DFT results

compound	system	method	remark	result
ClF3 on (1×1)-H/Ru(0001), H at fcc sites	intact molecule, surface coverage 0.99 nm^-2	rev-vdW-DF2	not checked against measurements; at best metastable, as a reacted form is lower in r2SCAN+rVV10	adsorption energy (negative if bound) -0.51 eV
amorphous In-Ga-O with In:Ga = 2:1	O atom (bonded to 3 In and 1 Ga; 3.83 Å from the defect) at interstitial H (charge -1; as H on metal; nearest metals Ga at 1.8 Å, In at 1.8 Å, In at 2.9 Å, Ga at 3.0 Å and Ga at 3.3 Å)	HSE06 on r²SCAN geometries	such values missed their lab check; a learned potential made the glass; usually not the lowest form at this charge	quadrupole coupling C_Q of ¹⁷O -1.63 MHz